Calculations on RbLaBi in I4/mmm with MACE-MPA-0 (machine-learned potential) (remark: without LO-TO splitting) yield a highest Γ-point phonon frequency of 102 cm^-1.
With PET-OMAD-S (machine-learned potential), we obtain for Mg2CdWTe6 in Pmmn (remark: without LO-TO splitting) a highest Γ-point phonon frequency of 279 cm^-1.
With PET-OMat-S+D3(BJ) (machine-learned potential), we obtain for ScAgCl<sub>4</sub> in P2/m (remark: without LO-TO splitting) a highest Γ-point phonon frequency of 316 cm^-1.
With PBE+D3(BJ), we obtain for ordered HfS<sub>0.5</sub>Se<sub>1.5</sub> in P3m1 (biaxially strained by -1.5% in the (0001) plane) (remark: without LO-TO splitting) a highest Γ-point phonon frequency of 310 cm^-1.